When cubic Nb$_6$SnPb (space group Pm$\bar{3}$) is calculated with r2SCAN, the maximum phonon frequency at Γ (simulation cell) is 197.1 cm⁻¹ and the mixing energy relative to Nb$_3$Sn and Nb$_3$Pb in the Pm$\bar{3}$n structure is -1.455 meV per atom. We ran LDA on the (001) cubic PdSe$_2$ surface (space group Pa$\bar{3}$) (6.3 Å film) (remark: doubtful: it includes the strain energy of another functional's geometry) and found that its γ$_{surf}$ is 0.5 J/m². When rhombohedral Ba$_4$HfO$_6$ (space group R$\bar{3}$c) is calculated with PBE (remark: doubtful: it includes the strain energy of another functional's geometry), the formation enthalpy is -2.9 eV atom⁻¹. We ran PBEsol on the (100) surface of In2O3 (space group Pbcn) (16.0 Å film) and found that its γ$_{surf}$ is 1.2 J/m². When the (010) surface of In2GaAl2P5 (space group Cm) (6.0 Å film) is calculated with PBEsol, the average nearest-neighbour interatomic distance is 2.376 Å, the extent of the slab's atomic coordinates along the surface normal is 4.585 Å and the shortest interatomic contact is 2.310 Å. We ran PBEsol on the (110) tetragonal TiRuNiGa surface (space group P4mm) (4.3 Å film) and found that its DOS near E$_F$ (about ±0.2 eV) is 0.763 states/eV per atom. When P substituting for O ($\mathrm{P_{O}}$) (site 2 of 2) in layered Li$_2$MnO$_3$ (space group C2/m) (1 in 18) is calculated with PBEsol, the substitutional energy is 6.4 eV. We ran PBEsol+D3(BJ) on a neutral Ge vacancy ($\mathrm{V_{Ge}}$) (site 10 of 10) in monoclinic SnGe$_{10}$Si (space group Pm) (24-atom cell, from the pure elements) (remark: doubtful: it includes the strain energy of another functional's geometry) and found that its ΔE$_f$ is 1.6 eV. We ran LDA on tetragonal Ti$_3$C$_2$F (space group P$\bar{4}$m2) (remark: doubtful: it includes the strain energy of another functional's geometry) and found that its formation enthalpy is -1.0 eV atom⁻¹. When a sheet of CdCl2-type CoCl$_2$ (space group R$\bar{3}$m) (4 layers) is calculated with rev-vdW-DF2, the cleaving energy is 0.2 J/m². We ran r2SCAN on monoclinic ordered Al$_{0.75}$In$_{0.25}$N (space group Cm) and found that its mean atomic volume is 12 Å³ per atom. We ran MACE-MPA-0 (machine-learned potential) on trigonal W$_3$TiSi$_2$C$_6$ (space group P31m) and found that its Voigt–Reuss–Hill shear modulus is 35.51 GPa, its Hill Young's modulus E$_H$ is 99.22 GPa, its maximum phonon frequency at Γ (simulation cell) is 545.3 cm⁻¹, its ν$_{VRH}$ is 0.397, its polycrystalline longitudinal elastic wave velocity v$_l$ is 4.968 km/s and its speed of sound (shear waves, polycrystal) is 2.051 km/s. We ran LDA on the (010) monoclinic TaVF surface (space group Cm) (6.1 Å film) and found that its work function φ is 3.9 eV. When Bi2SbAsSe3Te3 (space group Pm) is calculated with PBE+D3(BJ), the mean atomic volume is 29 Å³ per atom. When monoclinic ordered CsK$_{0.5}$Rb$_{0.5}$S$_3$ (space group Cm) is calculated with HSE06@PBE, the theoretical direct gap E$_g$,dir is 2.541 eV. We ran r2SCAN on the (0001) surface of beta-Sn3N4 (space group P63/m) (8.7 Å film) and found that its theoretical direct gap E$_g$,dir is 0.145 eV. When bulk Sn3N4 (γ, spinel, Fd-3m) is measured, the band gap is 1.6 eV (direct, approximate). When Pb substituting for Ta ($\mathrm{Pb_{Ta}}$) in orthorhombic TaNb$_2$C$_3$ (space group Immm) (under +2% of biaxial strain in the (001) plane ({110} on the underlying cubic axes), 1 in 5) is calculated with PBE, the DOS near E$_F$ (about ±0.4 eV) is 0.306 states/eV per atom. When tetragonal ZrWTe$_8$ (space group P422) is calculated with SCAN, the theoretical E$_{gap}$ is 0.0 eV. We ran revPBE+D3(BJ) on S substituting for N ($\mathrm{S_{N}}$) (site 2 of 8) in monoclinic ordered Ge$_{2.5}$Si$_{0.5}$N$_4$ (space group Pm) (1 in 16) (remark: doubtful: it includes the strain energy of another functional's geometry) and found that its substitutional energy is 2.7 eV. When a sheet of ordered GaTe$_{0.5}$Se$_{0.25}$S$_{0.25}$ is calculated with PBE+D3 (remark: doubtful), the IP is 5.5 eV. We ran HSE06@PBE on a (001) film of PbS (about 12 Å thick, with Sn for the outermost Pb) and found that its theoretical E$_{gap}$ is 1.4 eV. We ran PBE on the (110) thortveitite-type Mg$_2$P$_2$O$_7$ surface (15.0 Å film) and found that its IP is 7.3 eV. We ran PBEsol on monoclinic TaMo2ReS4Te4 (space group Pm) (remark: doubtful: it includes the strain energy of another functional's geometry) and found that its mixing energy relative to Mo$_3$ReS$_4$Te$_4$ and Ta$_3$ReS$_4$Te$_4$ in the Pm structure is -17.04 meV per atom. When monoclinic Sn$_4$Si$_3$Ge$_5$ (space group Cm) is calculated with PET-MAD-S 1.6 (machine-learned potential), the formation enthalpy is 0.1 eV atom⁻¹.